Computed values

Al2STe2 (#44)
functional: WC
directionally averaged hole effective mass (harmonic mean): 0.489 m0

SrScAg2Ga2 (#164)
functional: SevenNet-l3i5 (machine-learned potential)
cell volume per atom: 23 Å3/atom

C30H20OTe (#2)
functional: rVV10
remark: doubtful
directionally averaged hole effective mass (harmonic mean): 3.100 m0

TaW3Cu2 (#65), +3% [010] uniaxial strain
functional: GGA-PBEsol
cell volume per atom: 15 Å3/atom

Cs2YScS4 (P-3m1)
functional: rSCAN
me*: 0.62 m0

Pd2Al3 (#194)
functional: HSE
cell volume per atom: 17 Å3/atom

Ag2NiPbO4 (#10)
functional: r²SCAN
remark: not the ground state
enthalpy of formation: -0.8 eV/atom

HfZrTi2O8 (#111)
functional: LDA (VWN)
calculated band gap: 2.4 eV

LaO2 (#225)
functional: LDA
electronic density of states near the Fermi level (within about 0.2 eV): 1.884 states/eV per atom
average band velocity magnitude at EF: 1.643 10⁵ m/s

Ti8Fe6CoIr (#139)
functional: r²SCAN
remark: doubtful
net magnetization: 0.1 Bohr magnetons per atom

WFe2Ni (P4/mmm), -1.6% biaxial strain in the (001) plane
functional: PBEsol+DMFT
largest lasting magnetic moment of any d shell in the paramagnetic regime: 0.525 μB
max. instantaneous d moment: 1.820 μB
quasiparticle mass renormalization: 1.716

GeSi5C6 (P-4m2), on the lattice of SnSi5C6
functional: r²SCAN
calculated band gap: 1.7 eV